DFT results

Task: estimate the r2SCAN meta-GGA result for Ge3SiO8 (P2/m).
Answer: a-axis lattice constant 4.354 Å, b-axis length 2.827 Å, c-axis length 8.726 Å, mass per unit volume 5.783 g/cm^3, ⟨d_NN⟩ 1.835 Å and conventional unit cell angle β 90.36 °